reaction HF + Ti(OH)3(NH2) → NH3 + TiF(OH)3 in aqueous solution, un-ionized molecules at 1 M in pure water, without explicit solvation | PBE0-D3(BJ)/SMD//B3LYP-D4 (remark: checked against only a few measurements; the continuum hydrates HF too weakly) | ΔG of reaction (25 °C) -61.6 kJ/mol
InGaZnO4 (amorphous, low density, 5.24 g/cm³), O atom (bonded to 2 In and 2 Zn; 3.72 Å from the defect) at interstitial H (charge -1; as a hydroxyl; nearest metals Ga at 2.5 Å, Zn at 2.5 Å, In at 2.7 Å, Zn at 3.0 Å and In at 3.1 Å) | DFT-r2SCAN (remark: not checked against measurements; a learned potential made the glass; it may ionize in a larger cell; metals trap two of the electrons, and in HSE06 such forms are almost never as stable as charge +1; includes a lasting rearrangement of the glass; without the cell's charged background, about 0.2 eV higher per unit of positive charge; with the core hole its sign may differ) | initial-state O 1s core-level binding energy shift relative to the O average in the defect-free film -0.68 eV | O 1s binding energy shift in the initial-state approximation, relative to the same atom without the defect -0.23 eV
gas-phase reaction Al(CH3)ClF → AlCl + CH3F | transition-state theory on r²SCAN-D4//PBE0-D3(BJ) with Lindemann falloff (remark: the same calculation in ωB97M-V missed its lab check on main-group rates; the program warned about an electronic state) | log10 k(T, p) in s⁻¹ for T = 300 °C, p = 100 Pa, bath gas N2 -25.3
two-atom system of uncharged Si and Ar in free space, state: lowest found, ratio: interaction energy / unscreened nuclear repulsion energy | scalar-relativistic r²SCAN (remark: not checked against measurements) | screening function φ(1.6 Å) 0.00291 | screening function φ(1.8 Å) 0.00146 | screening function φ(2 Å) 0.000719 | screening function φ(2.2 Å) 0.000339 | screening function φ(2.4 Å) 0.000140 | screening function φ(2.6 Å) 3.67e-05
gas-phase dissociative electron attachment e⁻ + ZnMe(OEt) → ZnMe⁻ + OEt | CCSD(T)//ωB97X-D3(BJ) (remark: not checked against measurements; a structure keeps a stray imaginary mode) | minimum energy thermochemically required for the reaction at 0 K 3.07 eV
the (40-41) twin boundary in WC-type TaN | DFT-PBEsol (remark: not checked against measurements; a lower structure may exist) | work of separation into two free surfaces 3.73 J/m2
silicon-I, C_i–F_i, charge 0, spin 1/2, about Cs symmetry, nucleus: F with 1 Si at 1.66 Å, part of the defect, 2.7 Å from the atom with the most spin | r²SCAN on HSE06 geometries (remark: sensitive to the k-mesh) | local spin population from Voronoi analysis -0.001 electrons
gas-phase dissociative ionization e⁻ + AlMe3(SMe2) → AlMe2(SMe2)⁺ + CH3 + 2 e⁻ | ωB97M-V//ωB97X-D3(BJ) (remark: not checked against measurements) | minimum energy thermochemically required for the reaction at 0 K 8.49 eV
one N2 molecule on free-standing monolayer h-BN with a triangular nine-atom hole (six B and three N) whose 9 rim atoms each carry one H | HSE06-D3(BJ) on r²SCAN+rVV10 geometries (remark: r2SCAN+rVV10 missed its lab check on the few such cases measured) | E_ads (physisorption, negative = bound) -0.151 eV
a 3-atom Ir cluster on hydroxylated α-Al2O3(0001), with 15.3 bridging OH per nm², unreacted with the surface | rev-vdW-DF2 (remark: the same calculation in r2SCAN+rVV10 missed its lab check; the flat form isn't level) | energy of the heaped or upright form less the flat-lying form -0.51 eV
anti-aligned SnSe2 bilayer in the AbC AcB registry, biaxial strain ε = -2%, site order: bottom to top, uppercase = anion | rev-vdW-DF2 (remark: not checked against measurements; sensitive to the choice of valence shells) | distance from the top atomic plane of the lower layer to the bottom atomic plane of the upper layer 2.964 Å
the reaction BBB* → B2* + B* on Rh(111) | harmonic transition-state theory on RPBE//rev-vdW-DF2 | log10 kf(200 °C) in s⁻¹ 6.6 | log10 kf(300 °C) in s⁻¹ 7.7 | log10 kf(400 °C) in s⁻¹ 8.5 | log10 kb (s⁻¹ per site, unit coverages) at 300 °C 8.9
delta-Ni3Sb, crystal structure from r2SCAN, cell edges a, c, b in order of increasing length | DFT-HSE06 | average Fermi velocity 6.81 ×10⁵ m/s
the third transition state in the aqueous cleavage of the B-N bond of B(OH)2-NHSiH3 (a cluster model of SiBN) by HF, 3 further explicit waters, etchant at 1 mol/L, associative path; at this point: B-N breaks | ωB97M-V/SMD//B3LYP-D4 | B(central)–N(leaving) Wiberg index 0.18 | IAO partial charge of the central B 0.99 e | leaving-nitrogen IAO charge -0.97 e
iridium (space group Fm-3m), vacancy-mediated Na diffusion, replacing iridium, with an iridium-site vacancy as its partner | optB86b-vdW on r²SCAN geometries (remark: not checked against measurements) | migration barrier in all three dimensions 2.42 eV | E_saddle,max (solute hops) − E_min (solute–vacancy pair) 0.62 eV | impurity–vacancy binding energy (positive if attractive) 0.01 eV
substrate-free HfO2 film with a thickness of 8 cation layers, cut parallel to the (101) plane of the polar Pca21 crystal, polar axis along c, 1 × (O → 2 Cl) per face per 36 Å² cell, face polarity as cut | PBEsol on r²SCAN+rVV10 geometries (remark: not checked against measurements) | energy of the parent bulk crystal relative to the bulk monoclinic (P21/c) phase 60.0 meV per cation
V_O+2H near the interface of a-SiO2 on a-InGaZnO4 (model 2), 0.5 Å deep in a-InGaZnO4, measured from interface 2 | DFT-r2SCAN (remark: one site in one model; the defect moves or rebonds away from this site; a lower structure may be missing; the passivant doesn't stay bonded at the defect; a nearby site is lower; a lower state of another sort isn't counted; includes a wider rearrangement of the stack; an unsure charge correction; not checked against measurements) | binding energy of 2 H relative to free atoms (positive = bound), with the Fermi level at the valence band maximum of amorphous InGaZnO4 7.81 eV | binding energy of 2 H relative to free atoms (positive = bound), with the Fermi level at midgap of amorphous InGaZnO4 6.30 eV | binding energy against dissociation into 2 free H atoms (positive = bound), at EF = EC of amorphous InGaZnO4 4.79 eV
aqueous conversion of [Au(C3H3O4)(OH)(H2O)2]⁺ (square planar, singlet, ligand bound by 1 carboxyl O, protonated at carboxyl O) to [Au(C3H3O4)(OH)(H2O)]⁺ (square planar, singlet, ligand bound by 2 carboxyl O, protonated at carboxyl O), balanced by liquid water; ligand, in any protonation state: malonate | PBE0-D3(BJ)/SMD//B3LYP-D4 with no outer waters (remark: not checked against measurements) | ΔG⦵ at 25 °C 4.3 kJ/mol
NH2/NH-terminated amorphous Si3N4 (4.3 NH2/nm², 4.3 NH/nm²), reaction Ru(chd)(CO)3 → Ru(chd)(CO)2* + CO (Ru(chd)(CO)3 = tricarbonyl(1,3-cyclohexadiene)ruthenium) at a full inhibitor layer of acetic acid (bound by AcOH + NH2* → C2H3O2* + NH3; 4.3 per nm²), less one molecule per cell,, simulation cell cross-section 1.16 nm² | rev-vdW-DF2//r²SCAN+rVV10 (remark: not checked against measurements; its edge-sharing tetrahedra may be unusually reactive; one patch of a glass that a learned potential made; the slab has a lower form) | ΔE_rxn (separated reactants → adsorbed products) 0.66 eV | E(separated products) − E(separated reactants) 0.93 eV
adsorbed tungsten cluster of 2 atoms on clean α-MoO3(010), lowest-energy geometry found, no chemical reaction with the support | HSE06+D3(BJ)//r²SCAN+rVV10 (remark: the same calculation in r2SCAN+rVV10 missed its lab check; a much lower form may have been missed; the program warned about an electronic state) | Eb = (E_slab + n E_atom − E_cluster/slab)/n 6.51 eV
Os (space group P63/mmc) | r²SCAN+SOC (remark: not checked against measurements) | (ρ₀λ)_a, constant mean free path 6.90 ×10⁻¹⁶ Ω m² | ρλ along the c axis at constant λ 4.50 ×10⁻¹⁶ Ω m² | (ρ₀λ)_avg, average over transport directions, constant mean free path 5.86 ×10⁻¹⁶ Ω m²
amorphous SiBCN with 8% H (modelled as Si28B24N54C8H10), one NH3 molecule, at one cell's lowest site, centred 1.88 Å from the nearest atom of the undisturbed glass, closest contact N to B 1.57 Å, at rest | r²SCAN+rVV10 (remark: the glass is a bond-switching model; for the intact gas, which may also react with the glass) | q_Bader(molecule) -0.03 e | maximum bond length in the molecule 1.043 Å | maximum atomic displacement of the glass 0.59 Å | strain energy of the glass network 1.12 eV
bare TiN(100), N atom (bonded to 2 C and Hf, and to Ti of the surface; N-C 1.46 Å, N-Hf 2.10 Å, N-surface Ti 2.39 Å) of intact adsorbed Hf(NMe2)4, coverage 0.86 per nm² | RPBE ΔSCF on r²SCAN+rVV10 geometries (remark: its lab check passed, but had no case like this; the hole is probably overscreened in this small cell) | N 1s core-level binding energy (CLBE, Fermi-level reference, aligned to one measured peak) 399.46 eV | N 1s CLS relative to the substrate component 2.25 eV
SiH2Cl2 adsorbed on Si-terminated C54-TiSi2(111) precovered with 10.3 Cl per nm², 1.36 nm² cell | optB88-vdW//rev-vdW-DF2 (remark: the same calculation in rev-vdW-DF2 missed its lab check on clean surfaces; the surface itself rearranges; the layer rearranges into a lower form than its reference; an adsorbed state may be short-lived; the layer has a lower arrangement that the search missed; may include a further rebuilding of the surface) | adsorption energy, with more negative values meaning stronger binding -0.39 eV
gaseous PdF2, name: palladium difluoride | binary-encounter-Bethe (BEB) theory on Hartree-Fock orbitals with an ωB97M-V threshold (remark: not checked against measurements; Hartree-Fock's electronic state may differ from DFT's; a ground state's spin is unsure) | Maxwellian EII rate coefficient at kT_e = 2 eV 2.3e-17 m³/s | Maxwellian EII rate coefficient at kT_e = 3 eV 3.3e-16 m³/s | Maxwellian EII rate coefficient at kT_e = 5 eV 3.5e-15 m³/s | Maxwellian EII rate coefficient at kT_e = 10 eV 2.7e-14 m³/s
vacancy of Li at the 180° domain wall on (11-20) in R3c LiNbO3, Y-type wall, q = -1, defect at (0.25, 0.25, 0.25) in the rhombohedral cell of the paraelectric parent, 82 Å² of wall per defect | r²SCAN on r²SCAN+rVV10 geometries (remark: not checked against measurements; uncorrected for its images' field, which can attract the wall) | defect binding energy at the domain wall, where positive values favour binding 0.103 eV | absolute difference in defect energy between the two domains 0.002 eV
gaseous InCl2(OH), name: dichloro(hydroxo)indium | binary-encounter-Bethe (BEB) theory on Hartree-Fock orbitals with an ωB97M-V threshold (remark: not checked against measurements) | total electron ionization cross section at 100 eV 11.0 Å² | total electron ionization cross section at 200 eV 9.07 Å² | total electron ionization cross section at 500 eV 5.54 Å² | total electron ionization cross section at 1000 eV 3.42 Å²
low-cristobalite SiO2(101) carrying 4.9 single (non-geminal) silanols per nm², aniline adsorbed, simulation cell cross-section 1.63 nm² | transition-state theory on r²SCAN+rVV10 (remark: not checked against measurements) | molecular desorption activation energy from the local Arrhenius slope at 250 °C 0.74 eV | log10 A (s⁻¹), molecular desorption, 250 °C 17.4 | common logarithm of k_des in s⁻¹ for the molecularly adsorbed species leaving intact at 150 °C 8.6 | common logarithm of k_des in s⁻¹ for the molecularly adsorbed species leaving intact at 250 °C 10.3 | common logarithm of k_des in s⁻¹ for the molecularly adsorbed species leaving intact at 350 °C 11.4 | common logarithm of k_des in s⁻¹ for the molecularly adsorbed species leaving intact at 450 °C 12.2
Ba-doped m-Hf0.5Zr0.5O2 (P21/c), 6.25 cat% Ba, with 3.12% compensating O vacancies, +2% biaxial strain relative to the polar phase's (111) plane, lowest-energy orientation for this phase, one Hf15Zr15Ba2O62 SQS cell | r²SCAN+rVV10 | crystal density 8.058 g cm⁻³ | effective polar vibrational mode frequency 328 cm^-1
abstraction reaction WCl6 + SiCl3 → WCl5 + SiCl4 in the gas phase | PW6B95-D3(BJ)//ωB97X-D3(BJ) (remark: the same calculation in ωB97M-V missed its lab check on transition metals' reaction enthalpies; strong spin-orbit coupling is left out) | heat of reaction ΔH at 298 K -229.4 kJ/mol
RuH(PF2)(PF3) adsorbed on Ru(0001) | RPBE//rev-vdW-DF2 (remark: the same calculation in rev-vdW-DF2 missed its lab check) | E_form using solid Ru and HF, PH3 and H2 gases as references -3.37 eV
single Ru atom on free-standing graphene with an N-doped divacancy (4 rim C atoms replaced by N), at its landing site | r²SCAN+rVV10 | atoms-in-molecules (AIM) charge on Ru 1.14 e | Hirshfeld-partitioned spin magnetization on Ru 1.63 μ_B | net spin moment 2 μ_B | shortest Ru–N distance d_min 1.96 Å